Simulation summary

Calculations on strontium aluminate (space group #4) with diffusion Monte Carlo on cohesion (with LDA's fixed nodes, against r2SCAN) yield a diffusion Monte Carlo correction to the cohesive energy of -0.06 eV per atom.
With diffusion Monte Carlo on cohesion (with LDA's fixed nodes, against r2SCAN), we obtain for barium metasilicate (space group #14) a diffusion Monte Carlo correction to the cohesive energy of -0.01 eV per atom.